First-principles data

Compound & Symmetry & Case & Method & Remark & Result \\
\hline
clean Mo(110) & - & Cl atom (bonded to Hf, and to 3 Mo of the surface; one of 2 alike) of intact adsorbed HfCp2Cl2, adsorbed at a surface density of 0.89 × 10¹⁴ per cm² & r²SCAN ΔSCF on r²SCAN+rVV10 geometries & not checked against measurements; at best metastable, as a reacted form is lower & core-level Cl 2p3/2 binding-energy shift (relative to Cl bonded to Hf in gaseous HfCp2Cl2, after adding the adsorbate-free surface's work function) 0.33 eV; initial-state part of the Cl 2p3/2 shift (relative to Cl bonded to Hf in gaseous HfCp2Cl2, after adding the adsorbate-free surface's work function) 2.95 eV; final-state (screening) part of the Cl 2p3/2 shift (relative to Cl bonded to Hf in gaseous HfCp2Cl2, after adding the adsorbate-free surface's work function) -2.62 eV \\
amorphous In-Ga-Zn oxide (In:Ga:Zn = 2:1:1) & - & In atom (bonded to 5 O and 1 H; to 6 O without the defect; 2.02 Å from the defect) at an O vacancy holding two H (charge 0; as two H on metals; the missing O was bonded to 4 In; nearest metals In at 1.9 Å, In at 2.4 Å, In at 2.6 Å, In at 3.5 Å and In at 3.6 Å) & LAK on r²SCAN geometries & such values missed their lab check, which had only other elements; a learned potential made the glass; includes a lasting rearrangement of the glass & C_Q(¹¹⁵In) 127 MHz \\
polar orthorhombic (Pca21) ZrO2 with La on 6.25% of the cation sites, Ge on 3.12% of the cation sites and compensating vacancies on 1.56% of the O sites & - & stress-free, one quasi-random Zr29La2GeO63 cell, lowest unconstrained path found for polarization reversal in 32 formula units & HSE06 on r²SCAN+rVV10 geometries & - & calculated band gap (at the transition state) 5.3 eV \\
zincblende AlSb & - & Ge at the Al position, 1×10²⁰ cm⁻³ of defects in the +1 charge state, neglecting phonon-carrier scattering & HSE06 (partly with r²SCAN force constants) + T-matrix and Boltzmann transport & the same calculation in r2SCAN missed its lab check on dopants that give free carriers; the defect's scattering is probably a little low & average defect scattering rate of 0.5 THz phonons from the force-constant difference alone 0.0031 ns⁻¹; average defect scattering rate of 1 THz phonons from the force-constant difference alone 0.082 ns⁻¹; average defect scattering rate of 1.5 THz phonons from the force-constant difference alone 1.2 ns⁻¹; average defect scattering rate of 2 THz phonons from the force-constant difference alone 8.9 ns⁻¹; average defect scattering rate of 3 THz phonons from the force-constant difference alone 8.6 ns⁻¹ \\
decomposition of chemisorbed or physisorbed CH$_3$CH(CH$_3$)NC(CH$_3$)N to surface-bound CH$_3$C(CH$_3$)NC(CH$_3$)N and H on Co/Si-terminated CoSi(100) & - & - & harmonic transition-state theory on optB88-vdW//rev-vdW-DF2 & the same calculation in rev-vdW-DF2 missed its lab check on barriers & base-10 logarithm of the forward reaction rate constant in s⁻¹ at 200 °C 6.7; base-10 logarithm of the forward reaction rate constant in s⁻¹ at 300 °C 7.9; base-10 logarithm of the forward reaction rate constant in s⁻¹ at 400 °C 8.8; base-10 logarithm of the per-site reverse rate constant in s⁻¹ at 300 °C and unit coverages 10.2 \\
near-interface O vacancy in HfO$_2$/Si(001) & - & interface no. 2, lower (001) face of Si/amorphous HfO$_2$, 2.6 Å from the interface into the HfO$_2$, site coordinated by 3 Hf & DFT-HSE06 & one site in one model; one charge is only metastable; the glass itself may hold the carrier; this method missed its lab check & +1/0 CTL with respect to the VBM of Si 1.58 eV; E$_{CBM}$(Si) − ε(+1/0) -0.45 eV; (+1/0) charge transition level above the VBM of amorphous HfO$_2$ 4.36 eV; trap depth below the conduction band of amorphous HfO$_2$, +1/0 transition 1.19 eV \\
atomic H adsorbed on Ge(111), with one H on each top Ge atom & - & coverage 0.80 per nm², reacted: H2 (with H from the surface, unbound) & RPBE-D3//r²SCAN+rVV10 & not checked against measurements; other products may be lower & adsorption energy of the reacted state relative to the gas-phase molecule (negative if exothermic) -1.63 eV \\
two-atom system of uncharged Rh and Re in free space & - & sign convention: + for a positive Re end, state: lowest found & scalar-relativistic r²SCAN & - & dipole moment at a separation of 0.9 Å 0.85 D; dipole moment at a separation of 1 Å 0.76 D; dipole moment at a separation of 1.1 Å 0.27 D; dipole moment at a separation of 1.2 Å -0.13 D; dipole moment at a separation of 1.3 Å -0.20 D; dipole moment at a separation of 1.4 Å -0.06 D \\
Zr & P63/mmc & Cu on Zr's site & RPBE on r²SCAN geometries & not checked against measurements & Cu defect formation energy (reference: elemental bulk Cu) 0.39 eV \\
GaAs & F-43m & under a constant hydrostatic pressure of 4 GPa, in tension along [100], other stresses relaxed, stress and strain counted from the hydrostatic state & DFT-r2SCAN & - & volumetric strain at a tensile strain of 30% 13.5 %; volumetric strain at a tensile strain of 32.5% 13.6 % \\
MnP-type NiSi & Pnma & Mn migration by the vacancy mechanism, path: the lowest for long-range travel, on Ni's site, paired with a vacancy of Ni & DFT-r2SCAN & a rival form or path lies close; not checked against measurements & lowest eigenvalue of the saddle-point elastic dipole tensor relative to the orientation-averaged ground state (positive for lattice expansion) 0.1 eV; intermediate principal component of the activation elastic dipole, saddle point minus orientation-averaged ground state (positive if it expands the crystal) 4.4 eV; largest principal value of the saddle-point elastic dipole tensor relative to the orientationally averaged ground-state dipole tensor (positive for lattice expansion) 7.0 eV \\
gaseous RuH2F2 & - & name: difluorodihydridoruthenium & B2GP-PLYP-D3(BJ)//ωB97X-D3(BJ) & the singlet is spin-contaminated, so the true gap is probably about twice this & triplet-to-singlet electronic energy change 0.43 eV \\